At the DFT (r2SCAN) level, Y2Ni2Te (space group P-6m2) (+1% biaxial strain in the (0001) plane) shows a frequency of the lowest Γ-point optical mode (negative values denote imaginary frequencies) of 80.57 cm⁻¹.
At the PET-MAD-S 1.6+D3(BJ) (machine-learned potential) level, tetragonal AgInTe2 (space group I-42m) shows a polycrystalline shear modulus in the Voigt-Reuss-Hill approximation of 5.42 GPa, a Hill Young's modulus EH of 14.93 GPa, an elastic constant C11 of 37.79 GPa, an elastic constant C12 of 28.92 GPa, an elastic constant C13 of 11.82 GPa and an elastic constant C33 of 20.71 GPa.
According to DFT-PBEsol, hexagonal Y3PdIn2Al3 (space group P-62m) has a frequency of the lowest Γ-point optical mode (negative values denote imaginary frequencies) of 100.0 cm⁻¹, a phonon-induced electrical resistivity parallel to the basal plane at 300 K of 29.71 μΩ·cm, an e-ph resistivity at 300 K (I ∥ c) of 38.53 μΩ·cm, an EPC constant λ of 0.218 and an electronic mean free path at T = 300 K of 9.437 nm.
According to TPSSh, TiSi2C3 (space group Pmm2) (on the lattice of ZrSi2C3) has a calculated band gap Eg of 1.87 eV.
According to DFT (r2SCAN), Mg3Zn3S2Se4 (space group Cm) has an E_f of -1.19 eV per atom.
According to rSCAN, NbRhCo2 (space group P4/mmm) has an E_f of -0.18 eV per atom.
At the r2SCAN+rVV10 level, monoclinic Cu3AuF8 (space group C2/m) (remark: not the ground state) shows a mean atomic volume of 12.2 Å^3/atom.
At the DFT (r2SCAN) level, tetragonal HfTiN2O (space group I4mm) ((110) plane strained biaxially by -1.6%) shows a frequency of the lowest Γ-point optical mode (negative values denote imaginary frequencies) of 167.5 cm⁻¹, a ⟨ε∞⟩ of 6.413 and a long-wavelength index of refraction (isotropic average) of 2.532.
According to hybrid DFT (HSE06), cubic CaTiZnGa (space group F-43m) (remark: doubtful: it includes the strain energy of another functional's geometry) has an E_f of -0.14 eV per atom.
At the PET-OMAD-S (machine-learned potential) level, Ga5P3Se3 (space group Pmm2) shows a polycrystalline shear modulus in the Voigt-Reuss-Hill approximation of 31.48 GPa, a Hill Young's modulus EH of 78.77 GPa, a Poisson's ratio from the Hill-averaged bulk and shear moduli of 0.251, an isotropic aggregate VP of 4.510 km s⁻¹, a polycrystalline transverse sound velocity of 2.601 km s⁻¹ and a Debye temperature (elastic) of 306.8 K.
According to r2SCAN+D3(BJ), YAlB (space group Cmcm) has a DOS near EF (about ±0.2 eV) of 0.497 states/eV per atom.
At the hybrid DFT (HSE06) level, GeAs4STe6 (space group P-3m1) shows a calculated band gap Eg of 0.49 eV.